{"formula": "germanium (100) surface in the 2×1 reconstruction with one hydrogen atom bonded to each dimer atom", "case": "surface Ge atom (bonded to 3 Ge, and to F of the adsorbate; 0.1 Å below the adsorbate-free surface's top heavy atom) beside reacted F2 (split into HF (with H from the slab, with no bond to the surface) and F (on Ge)), coverage 0.78 per nm²", "xc": "r2SCAN on r2SCAN+rVV10 geometries", "remark": "other products may be lower", "Bader effective charge of germanium in the ground state [e]": 0.57, "q_Bader(Ge) with the core hole (hole charge included) [e]": 0.36}